First-principles data

formula	space group	theory	ω$_{LO}$,max [cm^-1]
AlSbO$_{4}$ (aluminium antimonate)	No. 109	r2SCAN	830
MnFeTi$_{2}$O$_{6}$	No. 1	PBEsol+U	739
ZnMnGa$_{4}$Se$_{8}$	No. 81	r²SCAN+rVV10 and HSE06	277
FeMoO4Cl	P4/nmm	r²SCAN+U and HSE06	993
InGaSeS	P-3m1	r²SCAN and r²SCAN+rVV10	302
Mg$_{4}$MnS$_{5}$	No. 12	r²SCAN and HSE06	394
Cu$_{3}$NbTe$_{2}$S$_{2}$	No. 35	r2SCAN	426
Ba6Y2PtRu3O18	P3m1	r²SCAN and HSE06	800
Hf(SO$_{4}$)$_{2}$ (hafnium disulfate)	No. 62	r2SCAN	1364
In$_{2}$TeSe$_{4}$	No. 87	r²SCAN and r²SCAN+rVV10	224
huntite-type samarium iron borate	-	r²SCAN+U and HSE06	1427
BiS2	P21	r²SCAN and r²SCAN+rVV10	488